DFT results

| Formula | Space group | Functional | Spin-splitting energy ΔE (VB) [meV] | Valence-band spin-splitting coefficient α [eV Å] | Spin-splitting energy ΔE (CB) [meV] | Spin-splitting strength α in the conduction band [eV Å] |
|---|---|---|---|---|---|---|
| Bi3Ba6As | P2_1/c, No. 14 | r²SCAN + spin-orbit coupling | 0.00 | 0.00 | 0.00 | 0.00 |